First-principles data

According to DFT-r2SCAN, Lu2Si2O7 in Fd-3m (remark: doubtful: two programs disagree under PBEsol) has a crystal density of 7.999 g/cm³. In experiments on Lu2Si2O7 (type C (monoclinic), C2/m), the density is 6.1 g/cm³ (powder, X-ray density).
At the DFT-r2SCAN level, CsRbZn2Bi2 in #99 shows a crystal density of 6.080 g/cm³, an average distance from each atom to its closest neighbor of 3.160 Å, a lattice parameter a of 4.883 Å, a c of 8.788 Å and an avg. NN distance at the Zn site (4 neighbors) of 2.886 Å.